Formula & System & Functional & Remark & Molecular adsorption energy (negative if bound) [eV] \\
\hline
a-Si₃N₄ with 4.3 NH₂/nm² and 4.3 NH/nm² & MoCl5 adsorbed on a full inhibitor layer of octylphosphonic acid (bound by OctPO3H2 + NH2* → PC8H18O3* + NH3; 4.3 per nm²), cell footprint 1.16 nm² & HSE06-D3(BJ)//r²SCAN+rVV10 & not checked against measurements; one patch of a glass that a learned potential made; the slab has a lower form & -0.60 \\